formula, space group, case, theory, typical nearest-neighbor distance d(W–W) [Å], typical separation of W from its nearest Mo neighbour [Å], typical nearest-neighbor distance d(Mo–Mo) [Å]
Mo, "Im-3m, #229", "random substitution of molybdenum by tungsten, 6.0 for every 100 atomic sites of the perfect crystal", GGA-PBEsol, 3.20, 2.70, 2.70